Formula & Symmetry & Theory & Remark & net magnetic moment μ [μB/atom] & observed \\
\hline
disodium diselenide & Amm2, orthorhombic & r2SCAN meta-GGA & - & 0.00 & - \\
GdHfRe4 & P63mc & r2SCAN meta-GGA & - & 1.15 & - \\
CuAgCs$_{2}$O$_{2}$ & C2/m, monoclinic & r2SCAN meta-GGA & - & 0.00 & - \\
NbRb$_{3}$Se$_{4}$ & P$\bar{4}$2$_{1}$c, tetragonal & DFT (PBE) & - & 0.00 & - \\
K3CdTl12 & Fm-3 & r2SCAN+rVV10 & - & 0.00 & - \\
PtB$_{3}$ & I4/mmm, tetragonal & DFT (PBE) & - & 0.00 & - \\
cobaltkieserite (CoSO$_{4}$·H$_{2}$O) & - & r2SCAN+rVV10 & - & 0.00 & - \\
V$_{4}$Pb$_{3}$Ba$_{3}$O$_{16}$ & R$\bar{3}$m, rhombohedral & r2SCAN meta-GGA & - & 0.00 & - \\
Cs$_{2}$GeSi & C2/c, monoclinic & r2SCAN meta-GGA & - & 0.00 & - \\
ScRhS3 & R-3 & r2SCAN meta-GGA & - & 0.00 & - \\
Ni$_{6}$MgSi$_{6}$ & P6/mmm, hexagonal & r2SCAN meta-GGA & - & 0.00 & - \\
Ni$_{2}$Se & R$\bar{3}$m, rhombohedral & r2SCAN+rVV10 & - & 0.00 & - \\
vanadium ferrite & Pmma, orthorhombic & r2SCAN meta-GGA & the magnetic order is undecided & 0.00 & Fe2VO4 (spinel, Fd-3m): saturation moment per atom = 0.109 μB (4 K) \\
AlZr$_{2}$ & I4$_{1}$/amd, tetragonal & r2SCAN meta-GGA & - & 0.00 & - \\
iron pernitride & Pnnm, orthorhombic & DFT (PBE) & - & 0.00 & - \\
Ni$_{3}$CaO$_{6}$ & C2/m, monoclinic & r2SCAN+U & - & 0.00 & - \\
Tl2AlF4 & I4/mmm & r2SCAN meta-GGA & - & 0.00 & - \\
SnI4 & P2/c & r2SCAN+rVV10 & - & 0.00 & - \\
SbOCl9 & R3 & r2SCAN+D4 & - & 0.00 & - \\
stannic sulfide & P6$_{3}$mc, hexagonal & DFT (PBE) & - & 0.00 & - \\
W2Si2CN4 & P63/mmc & DFT (PBE) & - & 0.00 & - \\
ThMnI$_{6}$ & P$\bar{3}$1c, trigonal & r2SCAN+U & the magnetic order is undecided & 0.00 & - \\
MnCoLi$_{2}$S$_{4}$ & I$\bar{4}$, tetragonal & r2SCAN meta-GGA & - & 0.00 & - \\
BaC2O5 & P2/c & r2SCAN meta-GGA & - & 0.00 & - \\
Mn$_{7}$Ni$_{4}$CdF$_{24}$ & P2, monoclinic & r2SCAN+U & - & 0.00 & - \\
FeH(OH)F$_{2}$·H$_{2}$O & C2/m, monoclinic & r2SCAN+rVV10 & - & 0.00 & - \\
RuMoGe & Pnma, orthorhombic & r2SCAN meta-GGA & - & 0.00 & - \\
Mn$_{2}$Ba$_{7}$O$_{9}$ & P$\bar{1}$, triclinic & r2SCAN+U & - & 0.00 & - \\
Ag$_{9}$Mg$_{3}$Gd$_{4}$ & Pm$\bar{3}$m, cubic & DFT (PBE) & - & 0.95 & - \\
FeSr$_{2}$N$_{2}$ & I4/mmm, tetragonal & r2SCAN meta-GGA & - & 0.44 & - \\
CuBaAs & P6$_{3}$/mmc, hexagonal & r2SCAN+rVV10 & - & 0.00 & - \\
Mo$_{2}$GdBaN$_{5}$ & P4/mmm, tetragonal & r2SCAN meta-GGA & the magnetic order is undecided & 0.72 & - \\